Calculated properties

compound  space group  system  functional  remark  E<sub>vac</sub> − E<sub>F</sub> [eV]
Pt2 W1  -  (010) film, about 8 Å thick, with Ir for the outermost Pt  HSE06 hybrid DFT  -  4.97
Ba1 Ca1 Ge2 Zn2  P-3m1  (11-20)-oriented surface, 8.7 Å film  SOGGA  -  3.14
Co1 Ni2 Te2  Ibam  (010)-oriented surface, 10.4 Å film  r2SCAN+rVV10  -  4.44
SrAgIn  P-62m  (10-10) surface, 6.7 Å film  HISS  -  2.56
Sc1 Zn2 Zr1  Fm-3m  (110)-oriented surface, 9.3 Å film  HSE06 hybrid DFT  -  3.95
Ge3 Si3 V1 W2  I4mm  (110)-oriented surface, 9.1 Å film  r2SCAN+SOC  -  4.28
Ni3 Ta2  P4/nmm  (110)-oriented surface, 8.9 Å film  DFT (PBEsol)  -  4.79
Lu2BiO2  -  (101) film, about 7 Å thick (on the ordered crystal's own axes)  N12  doubtful  2.55
NiCu2Si  I-4m2  (100) surface, 7.2 Å film  r2SCAN+rVV10  -  4.85
Ca2 Sr1 Zn3  P4/mmm  (110)-oriented surface, 5.2 Å film  vdW-DF3-opt2  -  3.15
Al1 Ti3  I4/mmm  (100)-oriented surface, 3.9 Å film  HSE12s  -  3.56
Co1 Ni6 Pt5  Immm  (001)-oriented surface, 16.8 Å film  r2SCAN meta-GGA  -  5.20
Pd2Te  I4/mmm  (001) surface, 12.3 Å film  vdW-DF3-opt2  -  4.76
C2 Hf1 S2 Sc3  P3m1  (11-20)-oriented surface, 6.8 Å film  HSE06 hybrid DFT  -  3.00
Ni8 Sb1  I4/mmm  (001)-oriented surface, 3.6 Å film  DFT (PBEsol)  -  4.88
Ti2RuSi2  -  (100) film, about 9 Å thick (on the ordered crystal's own axes)  MS1  -  4.32
Co1 Ir8 Rh2  C2/m  (001)-oriented surface, 5.8 Å film  r2SCAN meta-GGA  -  4.97
Nb4 Ru1 V1  P4/mmm  (101)-oriented surface, 9.0 Å film  BEEF-vdW  -  3.76
Pd2Au6Al  -  (100) film, about 14 Å thick (on the ordered crystal's own axes)  HISS+SOC  doubtful  5.03
Al3 Nb5  -  (101) film, about 11 Å thick, with Hf for the outermost Nb  DFT (PBEsol)  -  3.97
Cr1 W1  Imma  (001)-oriented surface, 17.0 Å film  HSE06 hybrid DFT  -  4.90
Cu2 La1 Mg1  -  (10-10) film, about 8 Å thick  DFT-LDA  -  3.32
Y4Al2O  I4/mmm  (100) surface, 6.8 Å film  HSE06 hybrid DFT  -  2.85
Hf3 O1  P6<sub>3</sub>22  (11-20)-oriented surface, 11.0 Å film  DFT (PBEsol)  -  3.48